Simulation summary

compound	space group	method	remark	result
rhombohedral Zn2Co3IrS8	R-3m	hybrid DFT (HSE06)	-	computed least direct gap 1.88 eV; computed band gap with spin-orbit coupling 1.72 eV
monoclinic K2Nb3SbO11	C2	DFT (r2SCAN)	-	computed least direct gap 3.29 eV
monoclinic NaCaOsSiO6	P21	hybrid DFT (HSE06)	-	computed least direct gap 2.12 eV; density 6.28 g/cm³; energy above competing phases 147 meV/atom
triclinic RhVOF4	P-1	r2SCAN+U	-	computed least direct gap 0.31 eV
Ge3N4	Cmmm	DFT (r2SCAN)	-	computed least direct gap 0.51 eV
orthorhombic YAlAs2	Pnma	r2SCAN+rVV10	-	computed least direct gap 0.36 eV
monoclinic MnAl4O8	P21/c	hybrid DFT (HSE06)	-	computed least direct gap 2.90 eV; density 4.33 g/cm³; energy above competing phases 30 meV/atom
Pb3Cu3(PO4)4	C2/c	hybrid DFT (HSE06)	-	computed least direct gap 3.68 eV
Nd2Tb4O9	P2/m	DFT (r2SCAN)	4f levels left out	computed least direct gap 4.42 eV
tetragonal Cs2TlIn2	I4/mmm	hybrid DFT (HSE06)	-	computed least direct gap 0.43 eV
orthorhombic Fe2GeO5	Pbam	hybrid DFT (HSE06)	-	computed least direct gap 3.74 eV; density 4.41 g/cm³; energy above competing phases 36 meV/atom
orthorhombic SrY2ZnO5	Pna21	r2SCAN+rVV10	-	computed least direct gap 3.65 eV
Mn13O16(PO4)2	F222	r2SCAN+U	-	computed least direct gap 0.20 eV
Cu2ZnMn(AsO4)2	C2/m	HSEsol	-	computed least direct gap 1.83 eV; density 5.62 g/cm³; energy above competing phases 55 meV/atom
orthorhombic ScSiO2N	Pna21	hybrid DFT (HSE06)	-	computed least direct gap 5.33 eV
tetragonal Cu2FeGaS4	I-42m	HSEsol	-	computed least direct gap 1.38 eV; computed band gap with spin-orbit coupling 1.29 eV; density 4.34 g/cm³; energy above competing phases 27 meV/atom
orthorhombic GaNbSbO5	Pbam	r2SCAN+rVV10	-	computed least direct gap 1.10 eV
tetragonal Zn9Be2Mn2As2Te10	P-4m2	hybrid DFT (HSE06)	-	computed least direct gap 1.45 eV; computed band gap with spin-orbit coupling 1.39 eV
monoclinic LiMnF4	P21/c	r2SCAN+U	-	computed least direct gap 2.11 eV
orthorhombic Mg2ZnO3	Cmc21	hybrid DFT (HSE06)	-	computed least direct gap 4.31 eV
BaSrGe	Pnma	hybrid DFT (HSE06)	-	computed least direct gap 0.33 eV; computed band gap with spin-orbit coupling 0.34 eV
triclinic BiNbReO6	P-1	hybrid DFT (HSE06)	-	computed least direct gap 2.15 eV; density 8.50 g/cm³; energy above competing phases 47 meV/atom
tetragonal Cu2MoO5	I41/a	r2SCANh	-	computed least direct gap 2.53 eV; density 5.39 g/cm³; energy above competing phases 60 meV/atom
Cu2VO5	P-1	hybrid DFT (HSE06)	-	computed least direct gap 2.15 eV; density 4.31 g/cm³
monoclinic Li4MnSi2O7	Cc	hybrid DFT (HSE06)	-	computed least direct gap 5.11 eV; density 2.89 g/cm³; energy above competing phases 12 meV/atom
tetragonal Mn7OF12	P-4	r2SCAN+U+rVV10	-	computed least direct gap 3.39 eV
orthorhombic InVO4	Pban	hybrid DFT (HSE06)	-	computed least direct gap 2.44 eV
monoclinic HfWO4	P21/c	hybrid DFT (HSE06)	-	computed least direct gap 0.89 eV
Th3Sb4	I-43d	r2SCAN+rVV10	-	computed least direct gap 0.47 eV
tetragonal Be2O(CN2)	P-4m2	hybrid DFT (HSE06)	-	computed least direct gap 5.25 eV
rhombohedral AlSbO3S	R-3	r2SCAN+rVV10	-	computed least direct gap 1.85 eV
orthorhombic SrFe2OS2	Pmmn	hybrid DFT (HSE06)	-	computed least direct gap 2.53 eV; computed band gap with spin-orbit coupling 2.50 eV